Computed values

Formula & Symmetry & System & Functional & Remark & Result \\
\hline
interstitial H near the interface of SiO2 on Si0.75Ge0.25(001) strained to Si & - & 5.4 Å into the amorphous SiO2 from interface 1, bonded to 1 O at charge +1, bonded to 1 Si at charge -1 & HISS & one site in one model; a metastable level in HSE06; the same calculation in HSE06 missed its lab check & defect transition level (+1/0) above EV of Si0.75Ge0.25 0.96 eV \\
(101)-oriented SiO2 in the alpha-cristobalite phase with 4.9 surface F atoms per nm² & - & etch step (*O)3SiF + Cl(g) → (*O)2SiClF + *O• (Cl• breaking the Si-O back bond, from the Si side), periodic slab with a lateral area of 1.63 nm² & r2SCAN+rVV10 & - & d(Si–Cl) of the new bond in the product 2.02 Å \\
(201) cobalt monosilicide surface & P213 & outer planes as cut: Si/Si/Si/Si at depths of 0.0/0.3/0.6/0.9 Å & optB88-vdW//rev-vdW-DF2 & not checked against measurements & surface energy γ (at mid-range chemical potentials) 2.18 J m-2 \\
gaseous trifluoroacetic acid (CF3COOH) & - & O atom (bonded to C), single molecule in vacuum & r2SCAN ΔSCF on r2SCAN+rVV10 geometries & - & binding energy Eb of the oxygen 1s level with respect to the vacuum level on a scale anchored to one measured peak 539.46 eV; O 1s chemical shift referenced to the oxygen atom bonded to 2 H in the free H2O molecule -0.44 eV; initial-state contribution to the O 1s core-level shift relative to O bonded to 2 H in gas-phase H2O 0.89 eV; O 1s core-level shift minus its initial-state part, relative to O bonded to 2 H in gas-phase H2O -1.33 eV \\
one K atom on unsupported monolayer h-BN with a hole formed by removing one N and its three neighbours, its 6 rim atoms each bonded to one H & - & transition-state structure for through-plane migration across the sheet & r2SCAN+rVV10 & - & out-of-plane distance from the centre plane of the sheet 1.03 Å; net atomic charge of K from Bader analysis 0.43 e; Hirshfeld atomic spin moment, K 0.46 μ_B; total magnetization 1 μ_B; nearest-neighbor K–H distance 2.34 Å; nearest-neighbor K–N distance 2.82 Å \\
N at the Σ5 (210)[001] symmetric tilt grain boundary in fcc Ir & - & one solute atom per 0.83 nm² & RPBE & only its sign in r2SCAN was checked against measurements; the fracture surfaces are metastable & ΔW_sep per solute atom (Rice-Wang), solute at the most stable site of either fracture surface, negative for embrittlement -2.22 eV \\
interstitial H in loosely packed, low-density amorphous InGaZnO4 (5.24 g/cm³) & - & realization no. 6 of the 168-atom cell & HSE06 + transition-state theory with r2SCAN prefactors & a learned potential made the glass; the activation energy is too high, to judge by measurements & defect diffusivity at 100 °C in charge state +1, as log10(D in cm²/s) -20.9; defect diffusivity at 200 °C in charge state +1, as log10(D in cm²/s) -16.8; defect diffusivity at 300 °C in charge state +1, as log10(D in cm²/s) -14.1; defect diffusivity at 400 °C in charge state +1, as log10(D in cm²/s) -12.3 \\
bare anatase TiO2(001) & - & etch step *TiF + HF(g) → *TiF-F + H (on 1 OH) (HF splitting its H-F bond; once the site has reacted with 1 HF), 1.28 nm² cell & r2SCAN+rVV10 & - & bond length of the newly formed Ti–F bond in the product state 1.84 Å \\
bare C54-TiSi2(001) & - & reaction Hacac → acac* + H* (by O-H scission; Hacac = acetylacetone (enol)), 1.57 nm² cell & optB88-vdW//r2SCAN+rVV10 & not checked against measurements; other bonds change too; the slab has a lower form & reaction energy with the products still adsorbed and the surface annealed, referenced to the separated reactants -2.95 eV \\
gaseous Al(NHSi(NH2)3)(CH3)2 & - & - & ωB97X-D3(BJ) & - & electric dipole moment 3.90 D \\
amorphous 1:3:2 indium-gallium-zinc oxide & - & In atom (neighbours O at 2.09, 2.14, 2.16, 2.17 and 2.26 Å; nearest metal Zn at 3.03 Å; 5.8 Å from the defect) at an O vacancy holding one H (charge 0; as H on metal; the missing O was bonded to 2 Ga and 1 Zn; nearest metals Ga at 1.7 Å, Zn at 2.0 Å, Ga at 2.8 Å, Ga at 3.3 Å and Ga at 3.3 Å) & HSE06 on r2SCAN geometries & not checked against measurements; a learned potential made the glass; it may ionize in a larger cell; this method's Ga and In couplings were 30 to 70% too small in two measured radicals; the isotropic part lacks core polarization; this form is never the stable one in HSE06 & a_iso(¹¹⁵In) 54.7 MHz; ¹¹⁵In hyperfine coupling tensor principal component (smallest in magnitude) 54.1 MHz; principal ¹¹⁵In hyperfine coupling constant of intermediate magnitude 54.6 MHz; ¹¹⁵In A-tensor principal value (largest by absolute value) 55.5 MHz \\
the gas-phase dissociative ionization e⁻ + SnCl2(OEt) → SnCl2⁺ + OEt + 2 e⁻ & - & - & PBE0-D3(BJ)//ωB97X-D3(BJ) & not checked against measurements; a structure keeps a stray imaginary mode & thermochemical threshold at 0 K 11.08 eV \\
O-vacancy defect near the interface between GeO2 and Ge(001) & - & 0.6 Å into the amorphous GeO2 from interface 1, total charge 0, reaction: Ge-Ge + H2 → Ge-H + H-Ge & r2SCAN+rVV10 + transition-state theory with a kT/h prefactor & one path at one site in one model; the bonds that change differ from those named; may include a change elsewhere in the stack; not checked against measurements & log10 kf (kf in s⁻¹, ZPE-corrected) at 125 °C 0.2; log10 kf (kf in s⁻¹, ZPE-corrected) at 400 °C 5.6; base-10 logarithm of the reverse rate constant (s⁻¹) including zero-point energy at 125 °C -8.1; base-10 logarithm of the reverse rate constant (s⁻¹) including zero-point energy at 400 °C 0.7 \\
the (11-24)[1-100] symmetric tilt grain boundary in hcp Hf & - & - & RPBE & not checked against measurements; a lower structure may exist; the work of separation may be too high; may not be converged; may depend on the cell's size; the boundary is a wide layer & ideal work of separation 3.19 J m-2 \\
reaction Ru(dmbd)(CO)2* → Ru(CO)2* + dmbd* on Ru/Si-terminated CsCl-type RuSi(110) & - & dmbd: 2,3-dimethylbutadiene & harmonic transition-state theory on rev-vdW-DF2 & this method missed its lab check on barriers; the saddle has no imaginary mode on a rigid slab & log10 of the forward rate coefficient in s⁻¹ at 200 °C 1.8; log10 of the forward rate coefficient in s⁻¹ at 300 °C 3.7; log10 of the forward rate coefficient in s⁻¹ at 400 °C 5.1; log₁₀(k_−1/s⁻¹), reverse step, per site with θ = 1 for each reacting adsorbate, T = 300 °C 4.5 \\
Y–Ce co-doped polar o-phase HfO2 (Pca2_1) with Y on 6.25% and Ce on 3.12% of cation sites, compensated by vacancies on 1.56% of O sites & - & stress-free, one SQS (Hf29Y2CeO63), homogeneous switching, polar layers become spacers and spacers become polar & HSE06 on r2SCAN+rVV10 geometries & not checked against measurements; may be too low, as this method's own top may lie elsewhere; another path to the same state is lower & polarization switching barrier 51.2 meV per formula unit \\
copper & Fm-3m & substitutional-interstitial Ru-C pair (Ru on the Cu site), 108-site supercell, pair separation 4.08 Å, 1 common host neighbor, C coordinated by 6 Cu & RPBE on rescaled r2SCAN geometries & not checked against measurements; may not be converged with the k-mesh & binding energy (positive for attraction) 0.029 eV \\
amorphous HfO2 with 6.7 OH per nm² & - & C atom (bonded to 2 O and C) of intact adsorbed EtCOOH, coverage 0.84 per nm² & r2SCAN+rVV10 & one small patch, and a learned potential made the glass & smallest bond length d(C–O) 1.23 Å; largest bond length d(C–O) 1.31 Å; C–C bond length 1.50 Å; height h above the top non-H atom of the adsorbate-free slab -1.0 Å \\
H2O(a) + Br(a) → HBr(a) + OH(a) reaction on the Si-terminated (10-11) slab of hexagonal MoSi2 & - & - & harmonic transition-state theory on RPBE//rev-vdW-DF2 & the surface itself rearranges & base-10 logarithm of the per-site forward rate constant in s⁻¹ at 200 °C and unit coverages 7.4; base-10 logarithm of the per-site forward rate constant in s⁻¹ at 300 °C and unit coverages 8.2; base-10 logarithm of the per-site forward rate constant in s⁻¹ at 400 °C and unit coverages 8.8 \\
an adlayer of CN on Al-terminated Al3Ta(110) & - & 1.4 nm² cell & rev-vdW-DF2 & not checked against measurements; the surface itself rearranges; at best metastable in rev-vdW-DF2; lies above a mixture of thinner and denser layers in rev-vdW-DF2; may be far too high, as forms that rebuild the surface were set aside & mean energy of formation per adspecies at a surface density of 8.6 nm⁻², relative to CH4(g), NH3(g) and H2(g) 2.50 eV \\
amorphous 3:2:1 indium-gallium-zinc oxide & - & In atom (with a share of the trapped electrons; neighbours O at 2.04, 2.21, 2.39 and 2.39 Å; H at 1.89 Å; nearest metal Ga at 2.68 Å; 1.74 Å from the defect) at an O vacancy holding one H (charge -1; as H on metal; the missing O was bonded to 3 In and 1 Ga; nearest metals Ga at 1.6 Å, In at 1.7 Å, In at 2.3 Å, In at 2.5 Å and Ga at 3.7 Å) & LAK ΔSCF on r2SCAN geometries & not checked against measurements; a learned potential made the glass; it may ionize in a larger cell; metals trap two of the electrons, and in HSE06 such forms are almost never as stable as charge +1; without the cell's charged background, about 0.2 eV higher per unit of positive charge & In 3d BE shift vs. mean In BE of the defect-free film -0.49 eV \\
bare cubic TaN(100), distorted & - & butylphosphonic acid adsorbed, surface cell area 1.54 nm², p = 10 Pa & transition-state theory on r2SCAN+rVV10 & not checked against measurements; a structure isn't fully relaxed; the adsorbed molecule has all but reacted; the ideal slab's distortion is peculiar to this cell & base-10 logarithm of the equilibrium fractional coverage of the intact adsorbate at 250 °C, without reactions 0.0 \\
the gas-phase reaction Mo(vinyl)F5 → MoF5 + vinyl & - & - & a collision-limit estimate on ωB97M(2)//PBE0-D3(BJ) & not checked against measurements & common logarithm of an upper bound on the high-pressure-limit rate constant in s⁻¹ at 200 °C 4.4; common logarithm of an upper bound on the high-pressure-limit rate constant in s⁻¹ at 300 °C 7.1; common logarithm of an upper bound on the high-pressure-limit rate constant in s⁻¹ at 400 °C 9.0 \\
amorphous Ta2O5 with 4.7 OH per nm² & - & MoCl5 adsorbed on a full inhibitor layer of ethanol (bound by EtOH + OH* → C2H5O* + H2O; 4.7 per nm²), 1.27 nm² cell & rev-vdW-DF2//r2SCAN+rVV10 & not checked against measurements; it binds more strongly between the inhibitors; one patch of a glass that a learned potential made; the slab has a lower form & energy of molecular adsorption, with negative values meaning bound -0.47 eV \\